Simulation summary

crystal	system	theory	remark	segregation energy at the most favorable segregation site, referenced to the lowest-energy bulk Mo site (negative means segregation is favorable) [eV]
C at the Σ19 (116)[1-10] symmetric tilt grain boundary in bcc Mo	1.63 solute atoms per nm²	GGA-PBEsol	the same calculation in r2SCAN missed its lab check	-2.54